DFT results

When TaWGeSi3 (space group P4mm) (+0.8% biaxial strain in the (100) plane) is calculated with PET-MAD-S 1.6 (machine-learned potential), the volume is 14.4 Å³/atom. When BaZnAsI (space group R3̄m, no. 166) is calculated with rVV10, the elastic constant C44 is 9.76 GPa and the Poisson's ratio (Hill average) is 0.287. When Hf₃C₂N (space group I4/mmm, no. 139) is calculated with r²SCAN-L, the computed band gap is 0.00 eV. We ran EAM (force field) on Ta₄Mo (space group R3̄m, no. 166) (uniaxial ε_[112̄0] = +2.25%, ε_⊥ = 0) and found that its lowest optical phonon at the zone centre (negative if imaginary) is 110.0 cm⁻¹. We ran DFT-PBEsol on WTiSi₂ (space group P2₁/m, no. 11) and found that its energy of formation is -0.47 eV/atom. We ran optB88-vdW on ordered In₀.₂₅Al₀.₇₅As (space group P4̄3m, no. 215) (uniaxial strain ε = +0.8% along [001]) and found that its computed band gap is 1.46 eV. When Zn₂InNO₂ (space group Cmc2₁, no. 36) (in the Zn₂GaNO₂ lattice) is calculated with sX-LDA, the computed band gap is 1.84 eV. We ran r²SCAN+SOC on Pd₂Ge (space group P4/nmm, no. 129) and found that its density of states within about 0.4 eV of the Fermi level is 0.199 states/eV per atom. When ordered Cs₀.₂K₀.₈H (space group C2/m, no. 12) (under biaxial strain of -1% in the (001) plane) is calculated with DFT-PBEsol, the energy relative to the unstrained cell is 0.450 meV/atom and the mean in-plane stress, positive in tension is -0.308 GPa. When Pd₂AuIn (space group P4/mmm, no. 123) is calculated with DFT-r2SCAN, the energy of formation is -0.47 eV/atom. We ran DFT-PBEsol on ordered Zn₀.₇₅Hg₀.₂₅S (space group Amm2, no. 38) and found that its highest zone-centre vibration of the computed cell is 341.5 cm⁻¹ and its energy of mixing from ZnS and HgS in the P42/mnm structure is 21.92 meV/atom. We ran DFT-HSE06 on BaPd₂Si (space group R3̄m, no. 166) and found that its volume is 22.6 Å³/atom. When ordered In₀.₇₅Ga₀.₂₅Sb₀.₂₅As₀.₇₅ (space group R3m, no. 160) is calculated with MACE-MPA-0 (machine-learned potential), the energy of formation is -0.23 eV/atom. When HfScAg8 (space group P4/m) is calculated with DFT-PBEsol, the bulk modulus is 124 GPa. When RbTl2NbSe4 (space group I-42m) (at 3 GPa) is calculated with DFT-HSE06, the lowest optical phonon at the zone centre (negative if imaginary) is 25.80 cm⁻¹. When argon (space group Pm3̄n, no. 223) is calculated with vdW-DF2 (remark: doubtful: the pseudopotential, basis or grid may have caused an error), the lowest optical phonon at the zone centre (negative if imaginary) is -67.53 cm⁻¹. We ran DFT-r2SCAN on MoPAs (space group Cmc2₁, no. 36) (under biaxial strain of -2.25% in the (001) plane) (remark: without LO-TO splitting) and found that its top optical phonon is 456 cm-1. We ran DFT-PBEsol on 2H delafossite silver aluminum oxide (under biaxial strain of -1.5% in the (112̄0) plane) and found that its computed band gap is 1.68 eV. In the lab, unstrained AgAlO2 (orthorhombic β, Pna21) shows a band gap of 2.95 eV. We ran DFT-PBEsol on K₂CuAuO₄ (space group Amm2, no. 38) (in the Rb₂CuAuO₄ lattice) and found that its computed band gap is 0.50 eV. When RbY₂TlS₄ (space group P6̄m2, no. 187) is calculated with DFT-PBEsol, the elastic constant C13 is 29.22 GPa, the elastic constant C33 is 87.80 GPa, the elastic constant C44 is 26.54 GPa, the Poisson's ratio (Hill average) is 0.261, the longitudinal speed of sound in a polycrystal is 4.216 km/s and the transverse speed of sound in a polycrystal is 2.398 km/s. When TiMoSi₂C₄ (space group P3m1, no. 156) (at p = 12 GPa) is calculated with r²SCAN+SOC, the volume is 11.1 Å³/atom. We ran DFT-PBEsol on Cu4TiTe4 (space group I-42m) (+1.5% uniaxial strain along [110]) (remark: without LO-TO splitting) and found that its top optical phonon is 282 cm-1. We ran vdW-DF-C09 on Pb₂ZnSnTe₄ (space group R3m, no. 160) and found that its density of states within about 0.2 eV of the Fermi level is 0.105 states/eV per atom. We ran DFT (LDA) on Hf₂Nb₂In (space group I4/mmm, no. 139) and found that its density of states within about 0.2 eV of the Fermi level is 0.914 states/eV per atom. When CoNiCuAl₂ (space group P3m1, no. 156) (applied [0001]–[11̄00] shear of +1.5%) is calculated with EAM (force field) (remark: without LO-TO splitting), the top optical phonon is 331 cm-1. When MgScCu₄ (space group F4̄3m, no. 216) (uniaxial strain ε = -2% along [111]) is calculated with SevenNet-l3i5 (machine-learned potential) (remark: without LO-TO splitting), the top optical phonon is 311 cm-1. We ran DFT-r2SCAN on In2AlGaS4 (space group C2) and found that its volume is 24.8 Å³/atom. We ran HSE03 on Cu₂HgSiSTeSe₂ (space group Cm, no. 8) and found that its energy of mixing from Cu2HgSiSSe3 and Cu2HgSiSTe3 in the Cm structure is 5.542 meV/atom. When ScIrGa₂ (space group Cmcm, no. 63) is calculated with DFT-HSE06, the elastic Debye temperature is 269.6 K. We ran DFT-r2SCAN on Zr₂ZnAl₃ (space group R3̄m, no. 166) and found that its density is 5.269 g/cm³, its mean distance to the nearest neighbour is 2.771 Å, its lattice constant a is 5.305 Å, its lattice constant c is 12.75 Å and its mean distance from the Zn site to its 6 nearest neighbours is 2.620 Å. When Cu₂SiS₂Te (space group Imm2, no. 44) (at p = 4 GPa) is calculated with DFT-HSE06, the computed band gap is 1.59 eV. When AuNiSn (space group P4/nmm, no. 129) (in the CuNiSn lattice) is calculated with DFT-PBEsol, the density of states within about 0.2 eV of the Fermi level is 0.544 states/eV per atom, the Drude plasma energy (mean over directions) is 6.910 eV, the Drude plasma energy (in the basal plane) is 6.825 eV, the Drude plasma energy (along c) is 7.077 eV, the resistivity times mean free path, ρλ (mean over directions) is 7.901 10⁻¹⁶ Ω m² and the resistivity times mean free path, ρλ (in the basal plane) is 7.655 10⁻¹⁶ Ω m².